At the r2SCAN meta-GGA level, NbPd₂ (I4/mmm, tetragonal) shows a reflectance (450 nm) of 53 %, a reflectance (550 nm) of 50 %, a reflectance (633 nm) of 49 % and a reflectance (650 nm) of 50 %.
At the r2SCAN meta-GGA level, NiPtCuIn (F4̄3m, cubic) shows a reflectance (450 nm) of 53 %, a reflectance (550 nm) of 56 %, a reflectance (633 nm) of 57 % and a reflectance (650 nm) of 58 %.
According to r2SCAN meta-GGA, CaSc2S3 (P-3m1) has a reflectance (450 nm) of 8 %, a reflectance (550 nm) of 44 %, a reflectance (633 nm) of 67 % and a reflectance (650 nm) of 69 %.
At the r2SCAN meta-GGA level, Li₂YIn (Fm3̄m, cubic) shows a reflectance (450 nm) of 46 %, a reflectance (550 nm) of 45 %, a reflectance (633 nm) of 42 % and a reflectance (650 nm) of 42 %.
At the r2SCAN meta-GGA level, Y₄HfZn₅ (P4/mmm, tetragonal) shows a reflectance (450 nm) of 50 %, a reflectance (550 nm) of 50 %, a reflectance (633 nm) of 49 % and a reflectance (650 nm) of 50 %.
At the r2SCAN meta-GGA level, Sr₃In₂Ga₃ (Cmcm, orthorhombic) shows a reflectance (450 nm) of 59 %, a reflectance (550 nm) of 58 %, a reflectance (633 nm) of 56 % and a reflectance (650 nm) of 55 %.
At the r2SCAN meta-GGA level, MgCoGe (P4/nmm) shows a reflectance (450 nm) of 39 %, a reflectance (550 nm) of 43 %, a reflectance (633 nm) of 46 % and a reflectance (650 nm) of 49 %.
According to r2SCAN+U+rVV10, TiF (P3m1, trigonal) has a reflectance (450 nm) of 34 %, a reflectance (550 nm) of 29 %, a reflectance (633 nm) of 41 % and a reflectance (650 nm) of 41 %.
At the r2SCAN meta-GGA level, NiCu₅Zn₂ (Pbam, orthorhombic) shows a reflectance (450 nm) of 61 %, a reflectance (550 nm) of 71 %, a reflectance (633 nm) of 73 % and a reflectance (650 nm) of 73 %.
At the r2SCAN meta-GGA level, ZrRh₂Zn (P4/mmm, tetragonal) shows a reflectance (450 nm) of 45 %, a reflectance (550 nm) of 50 %, a reflectance (633 nm) of 54 % and a reflectance (650 nm) of 54 %.
According to r2SCAN meta-GGA, ZrRhSi₃ (Cmmm, orthorhombic) has a reflectance (450 nm) of 48 %, a reflectance (550 nm) of 51 %, a reflectance (633 nm) of 49 % and a reflectance (650 nm) of 49 %.
At the r2SCAN meta-GGA level, Sc₄IrPt₃ (Pmmm, orthorhombic) shows a reflectance (450 nm) of 22 %, a reflectance (550 nm) of 55 %, a reflectance (633 nm) of 64 % and a reflectance (650 nm) of 65 %.
According to r2SCAN meta-GGA, Ba₂Cu₃AgAs₄ (P4̄m2, tetragonal) has a reflectance (450 nm) of 37 %, a reflectance (550 nm) of 29 %, a reflectance (633 nm) of 29 % and a reflectance (650 nm) of 32 %.
At the r2SCAN meta-GGA level, SrPd₂Sb (R3̄m, rhombohedral) shows a reflectance (450 nm) of 25 %, a reflectance (550 nm) of 55 %, a reflectance (633 nm) of 58 % and a reflectance (650 nm) of 59 %.
According to r2SCAN meta-GGA, Sc₃AuGa₅ (P6̄2m, hexagonal) has a reflectance (450 nm) of 57 %, a reflectance (550 nm) of 55 %, a reflectance (633 nm) of 57 % and a reflectance (650 nm) of 56 %.
According to r2SCAN meta-GGA, Y6P2Se3S (C2/m) has a reflectance (450 nm) of 18 %, a reflectance (550 nm) of 10 %, a reflectance (633 nm) of 46 % and a reflectance (650 nm) of 52 %.
According to r2SCAN meta-GGA, PdCuZn3 (Pnma) has a reflectance (450 nm) of 48 %, a reflectance (550 nm) of 64 %, a reflectance (633 nm) of 83 % and a reflectance (650 nm) of 85 %.
According to r2SCAN meta-GGA, HfZrMo₄ (F4̄3m, cubic) has a reflectance (450 nm) of 62 %, a reflectance (550 nm) of 65 %, a reflectance (633 nm) of 64 % and a reflectance (650 nm) of 64 %.
According to r2SCAN meta-GGA, CaNi4Zn (F-43m) has a reflectance (450 nm) of 55 %, a reflectance (550 nm) of 66 %, a reflectance (633 nm) of 67 % and a reflectance (650 nm) of 67 %.
At the r2SCAN+rVV10 level, Ba₄GaAs₄ (P4₂/nmc, tetragonal) shows a reflectance (450 nm) of 27 %, a reflectance (550 nm) of 28 %, a reflectance (633 nm) of 27 % and a reflectance (650 nm) of 26 %.
At the r2SCAN meta-GGA level, Mg₈PtIn₅ (I4̄m2, tetragonal) shows a reflectance (450 nm) of 78 %, a reflectance (550 nm) of 78 %, a reflectance (633 nm) of 77 % and a reflectance (650 nm) of 77 %.
At the r2SCAN+rVV10 level, Sb₃Te₂S₈ (C2/m, monoclinic) shows a reflectance (450 nm) of 42 %, a reflectance (550 nm) of 41 %, a reflectance (633 nm) of 43 % and a reflectance (650 nm) of 44 %.
According to r2SCAN meta-GGA, Y₃Ni₅Si (Imma, orthorhombic) has a reflectance (450 nm) of 48 %, a reflectance (550 nm) of 52 %, a reflectance (633 nm) of 56 % and a reflectance (650 nm) of 56 %.
At the r2SCAN meta-GGA level, Pt9CuAl2 (P4/mmm) shows a reflectance (450 nm) of 64 %, a reflectance (550 nm) of 66 %, a reflectance (633 nm) of 62 % and a reflectance (650 nm) of 60 %.
According to r2SCAN meta-GGA, Ti₄CP₂N (P3̄m1, trigonal) has a reflectance (450 nm) of 52 %, a reflectance (550 nm) of 51 %, a reflectance (633 nm) of 49 % and a reflectance (650 nm) of 49 %.
According to r2SCAN meta-GGA, La2ScSn (P4/mmm) has a reflectance (450 nm) of 46 %, a reflectance (550 nm) of 55 %, a reflectance (633 nm) of 57 % and a reflectance (650 nm) of 57 %.
According to r2SCAN meta-GGA, Co₃Pt (Cmmm, orthorhombic) has a reflectance (450 nm) of 63 %, a reflectance (550 nm) of 62 %, a reflectance (633 nm) of 63 % and a reflectance (650 nm) of 64 %.
At the r2SCAN meta-GGA level, Ca2Ni2Sn (C2/c) shows a reflectance (450 nm) of 46 %, a reflectance (550 nm) of 55 %, a reflectance (633 nm) of 56 % and a reflectance (650 nm) of 57 %.
At the r2SCAN meta-GGA level, CaIr₂Ga₃ (Cmcm, orthorhombic) shows a reflectance (450 nm) of 40 %, a reflectance (550 nm) of 52 %, a reflectance (633 nm) of 58 % and a reflectance (650 nm) of 59 %.
At the r2SCAN meta-GGA level, YCu₂GaGe (P4/nmm, tetragonal) shows a reflectance (450 nm) of 45 %, a reflectance (550 nm) of 48 %, a reflectance (633 nm) of 46 % and a reflectance (650 nm) of 46 %.
According to r2SCAN meta-GGA, V₃CrRu₄ (Pmmm, orthorhombic) has a reflectance (450 nm) of 63 %, a reflectance (550 nm) of 61 %, a reflectance (633 nm) of 60 % and a reflectance (650 nm) of 60 %.
At the r2SCAN meta-GGA level, Ti5Ru4Ir (P4/mmm) shows a reflectance (450 nm) of 62 %, a reflectance (550 nm) of 57 %, a reflectance (633 nm) of 58 % and a reflectance (650 nm) of 58 %.